DFT results

According to r2SCAN, the Ca4ScAsS4(111) surface in P4/nmm, #129 has an E_surf of 0.60 J m-2.
According to r2SCAN, the TiNbFe4Sn2(112) surface in P4/mmm, #123 has an E_surf of 1.70 J m-2.
At the r2SCAN level, the (01-15) surface of Zr6Ta2NbC2N7 in R-3m shows an E_surf of 2.18 J m-2.
At the PBEsol level, the Nb2Mn3Be(21-31) surface in R-3m, #166 (no spin) shows an E_surf of 3.30 J m-2.
At the r2SCAN level, the Ti2ON2(111) surface in Ibca, #73 shows an E_surf of 1.10 J m-2.
According to r²SCAN+rVV10, the (320) surface of Ga2SbAs in Pna21 has an E_surf of 0.67 J m-2.
According to r2SCAN, the (102) surface of CsAg in I41md (remark: may be polar) has an E_surf of 0.11 J m-2.
At the r²SCAN+rVV10 level, the (011) surface of AgSbTe in P-1 shows an E_surf of 0.36 J m-2.
At the r2SCAN level, the ordered Na0.5Li0.5LuN4O12(100) surface in P1, #1 shows an E_surf of 0.11 J m-2.
At the r2SCAN level, the (010) surface of BaLa3Y2ScHfO12 in P21 shows an E_surf of 1.21 J m-2.
At the r2SCAN level, the (010) surface of Mg2NbN3 in Cc shows an E_surf of 2.50 J m-2.
At the r2SCAN level, the (110) surface of MnBe2 in Fd-3m shows an E_surf of 2.78 J m-2.